Crystal, Space group, System, Functional, Remark, Surface energy [J m⁻²]
Cu3HfTa3O12, R-3, (10-10) surface, r2SCAN, perhaps lowered by a distortion, 0.08
RuOs3P8 (120), P2/m, -, r2SCAN, -, 1.74
PdHf4Zr3O16 (001), P1, -, r2SCAN, -, 1.47
Ge3F8 (101), P21/c, -, r2SCAN+rVV10, -, 0.19
BaBi2O4 (401), C2/m, -, r2SCAN+rVV10, -, 0.32
cubic K2Sn2O3 (201), -, -, r2SCAN, -, 0.59
Zr12PdC8Sb8 (0001), R-3m, alternative termination, r2SCAN, -, 0.32
PdBi3 (310), Im-3, -, r2SCAN, -, 0.54
Sr8Ti7SiO24 (211), Pm-3m, -, r2SCAN, may be polar, 1.48
ZrN, P63/mmc, (20-21) surface, LDA, -, 2.47
YCoGe2, Cmcm, "(001) surface, no spin", r2SCAN, -, 1.22
Hf7WO16 (010), P1, -, r2SCAN, may be polar, 1.45
ScTi6Ru7, R-3, (14-50) surface, r2SCAN, -, 2.75
HgBe3Te4 (110), Pmn21, -, r2SCAN+rVV10, -, 0.42
Ta2Fe3Co4Pd9 (001), P4/mmm, -, r2SCAN, -, 1.52
ThRu2Ge2, I4/mmm, (103) surface, r2SCAN, -, 1.53
FeIrAl2 (213), I4/mmm, -, r2SCAN, -, 2.09
CsReSiN4 (0001), P-3m1, -, r2SCAN+rVV10, -, 0.32
Li3TlCd6In2Te4Se8, P-4, (102) surface, r2SCAN+rVV10, -, 0.51
Zr2W3Re (0001), P63/mmc, -, r2SCAN, -, 3.21
β-PbO2, P42/mnm, (110) surface, r2SCAN, -, 0.81
Al3SbP2, Cc, (33-1) surface, r2SCAN+rVV10, -, 0.98
Ti3Cu16O, P-3, (0001) surface, r2SCAN, -, 1.50
LiCaCd(BF4)F4 (101), I-4m2, -, r2SCAN, -, 0.56
Y2Mg2Si2Te (01-15), R-3m, -, r2SCAN+rVV10, -, 0.80
ordered Sn0.75Ge0.25O2 (101), P21/c, -, r2SCAN, -, 1.35
YRh3 (20-21), P63/mmc, -, r2SCAN, -, 2.02
BiZnAsO6 (11-24), P-31c, -, r2SCAN, -, 0.62
Cd2Be5Te7, I-4m2, (100) surface, r2SCAN+rVV10, -, 0.46
KC6 (0001), P63/mmc, alternative termination, r2SCAN+rVV10, -, 0.38
Ni2Sn4Te (0001), R-3m, spin-paired calculation, r2SCAN, -, 0.06
CuIn17Sb6S36 (101), Pm, -, r2SCAN, may be polar, 0.24